According to DFT-PBEsol, the (001) Ag$_2$NaCl$_3$ surface (I4/mmm) (16.4-Å-thick slab) has a calculated minimum direct band gap of 2.562 eV. According to DFT (r2SCAN), neutral Vac$_{La}$ (3-fold site) in SnIr$_2$La$_5$ (Fmmm) (32-atom supercell) has a mean radial displacement of the defect's first coordination shell (positive outward) of 0.225 Å and a largest displacement magnitude among host-lattice atoms of 0.935 Å. At the DFT-PBEsol level, Cs2Pt2NiSe4 (Fmmm) shows a lowest optical phonon frequency at Γ (imaginary shown as negative) of 47.34 cm^-1. At the DFT (LDA) level, YIr3AlB (P63/mmc) shows a density of states N(E) averaged over approximately E$_F$ ± 0.4 eV of 0.465 states/eV per atom.